Computed values

At the r2SCAN level, AlIn$_{2}$Hf$_{5}$ in I4/mmm, #139 shows a colour CIELAB (L*) of 77, a colour CIELAB (a*) of 1, a colour CIELAB (b*) of 3 and a colour CIELAB (C*) of 3.

At the r2SCAN level, FeTi$_{2}$Ge$_{2}$ in C2/m, #12 shows a resistivity times mean free path along worst axis of 35.5 ×10⁻¹⁶ Ω m².

At the r2SCAN level, RaSrPdF6 in Aea2 shows a field gradient Vzz (Ra) of -9.29 ×10²¹ V/m², a field gradient's asymmetry (Ra) of 0.59, a field gradient Vzz (Sr) of 4.70 ×10²¹ V/m², a field gradient's asymmetry (Sr) of 0.13, a quadrupole coupling size (Sr) of 34.6 MHz and a highest NQR line (Sr) of 5.76 MHz.

According to r2SCAN, ScMn3P2 in C2/m has a calculated band gap of 0.00 eV.